crystal & symmetry & functional & formation energy from the elements [eV/atom] \\
\hline
Mo$_{13}$Ti$_{3}$ & Amm2 & MACE-MPA-0 (machine-learned potential) & -0.10 \\